DFT results

At the DFT-PBEsol level, the band of the skeletal bend at Al bonded to four O (mixed with the Ga-O stretch of O bonded to Al, Ga and Zn; the higher in wavenumber of 2 such; one mode per cell) at the reacting site after the step O-AlMe(OiPr)* + H2O → O-Al(OH)(OiPr)* + CH4 (earlier: AlMe2(OiPr) monomer binds at O-H and loses Me as CH4) on amorphous InGaZnO4 with 6.9 OH per nm² (1.2 nm² cell) (remark: not checked against measurements; one small patch, and a learned potential made the glass; the product may have lower forms; less sure, as it couples to atoms that were held; rough, from few k-points) shows an IIR per cell (in-plane, x + y) of 58 km/mol.

At the r2SCAN+rVV10 level, the band of the rock of CH3 bonded to N (the 3rd highest in wavenumber of 3 such; 4 modes per cell) at the reacting site after the step O-H* + HfCp(NMe2)3 → O-Hf(C5H5)(NMe2)2* + HNMe2 on low-cristobalite SiO2(101) (single-silanol coverage: 4.9 nm⁻²) (1.6 nm² supercell) (remark: not checked against measurements; the product may have lower forms) shows an out-of-plane IR intensity per cell of 22 km/mol.

According to r2SCAN+rVV10, the band of the rock of CH3 bonded to N (mixed with the antisymmetric deformation of CH3 bonded to N; the highest in wavenumber of 3 such; 4 modes per cell) at the reacting site after the step Ti(NMe2)4 → Ti(NMe2)3* + NMe2* on bare Ir(111) surface (1.0 nm² supercell) (remark: not checked against measurements; the product may have lower forms) has an out-of-plane IR intensity per cell of 8.0 km/mol.

At the r2SCAN+rVV10 level, the band of the symmetric C-H stretch of CH3 bonded to Ru (one mode per cell) at the reacting site after the step InMe3 → InMe2* + Me* on Ru(0001) with a (2×2) O adlayer at quarter-monolayer coverage in hcp hollows (1.0 nm² supercell) (remark: not checked against measurements; the product may have lower forms) shows an out-of-plane IR intensity per cell of 16 km/mol.

According to DFT-PBEsol, the band of the bend of CH bonded to two C and Ru (the 5th highest in wavenumber of 6 such; 2 modes per cell) at the reacting site after the step O-H* + RuCp2 → O-Ru(C5H5)* + CpH on OH-covered monoclinic HfO2(-111) (2.3 terminal OH nm⁻², 2.3 bridging OH nm⁻²) (1.3 nm² supercell) (remark: not checked against measurements; the product may have lower forms; rough, from few k-points) has an IIR per cell (in-plane, x + y) of 21 km/mol.

At the rev-vdW-DF2 level, the band of the symmetric C-H stretch of CH2 bonded to C and N (the higher in wavenumber of 2 such; one mode per cell) at the reacting site after the step Hf(NEtMe)4 → Hf(NEtMe)3* + NEtMe* on bare Si(100), with buckled dimers (p(2×2)) (1.2 nm² cell) (remark: not checked against measurements; the product may have lower forms) shows an out-of-plane IR intensity per cell of 0.6 km/mol.

At the DFT-PBEsol level, the band of the N-H stretch of hydrogen-bonded NH bonded to two Si (one mode per cell) at the reacting site after the step N-HfCl(NH2)2* + NH3 → N-Hf(NH2)3* + HCl (earlier: HfCl4 binds at N-H and loses Cl as HCl, then NH3 replaces the grafted group's Cl with NH2, releasing HCl (twice)) on β-phase Si3N4 (0001) surface with areal densities of 6.0 NH2/nm² and 6.0 NH/nm² (1.5 nm² supercell) (remark: not checked against measurements; the product may have lower forms) shows an out-of-plane IR intensity per cell of 120 km/mol.

At the DFT-PBEsol level, the band of the Si-F stretch of F bonded to Si (one mode per cell) at the reacting site before the step F* + SiF3* → SiF4 (earlier: SiF4 dissociates at its bond to F) on bare Mo(110) surface (1.1 nm² supercell) (remark: not checked against measurements) shows an out-of-plane IR intensity per cell of 85 km/mol.

According to rev-vdW-DF2, the band of the Si-H stretch of SiH bonded to three Ge (one mode per cell) at the reacting site before the step Si-H* + Hf(NEtMe)4 → Si-Hf(NEtMe)3* + HNEtMe on H-terminated Si0.5Ge0.5(100)-(2×1) (one H per dimer atom) (1.2 nm² supercell) (remark: not checked against measurements; one random arrangement of the alloy) has an out-of-plane IR intensity per cell of 19 km/mol.

At the DFT-PBEsol level, the band of the bend of OH bonded to two Al (the highest in wavenumber of 3 such; 5 modes per cell) at the reacting site before the step Ru(dmbd)(CO)3 → Ru(dmbd)(CO)2* + CO (dmbd = 2,3-dimethylbutadiene) on hydroxylated α-Al2O3(0001) (15.3 bridging OH/nm²) (1.4 nm² supercell) (remark: not checked against measurements) shows an out-of-plane IR intensity per cell of 32 km/mol.